{"formula": "BiZrHf (010)", "sg": "Pnma, orthorhombic", "case": "slab thickness = 7.8 Å", "xc": "HISS+SOC", "remark": "doubtful: it includes the strain energy of another functional's geometry", "γ_surf [J m⁻²]": 1.63}
{"formula": "CaPdBi", "sg": "Pnma", "case": "(100) surface, 3.7 Å film", "xc": "HSE06", "remark": "doubtful: it includes the strain energy of another functional's geometry", "γ_surf [J m⁻²]": 0.77}
{"formula": "VCsI3 (10-10)", "sg": "P63/mmc, hexagonal", "case": "slab thickness = 20.7 Å", "xc": "SevenNet-0+D3(BJ) (machine-learned potential)", "remark": "not the ground state", "γ_surf [J m⁻²]": 0.15}
{"formula": "Ga2CuLaMg (100)", "sg": "I-4m2, tetragonal", "case": "slab thickness = 4.3 Å", "xc": "PBEsol", "γ_surf [J m⁻²]": 1.13}